Calculated properties

monoclinic Zn2V4O9 (#15) by r2SCAN+U (remark: the magnetic order is undecided) => magnetic moment 0.0 Bohr magnetons per atom
orthorhombic AlTaO4 (#60) by HSE06 => computed electronic band gap 5.0 eV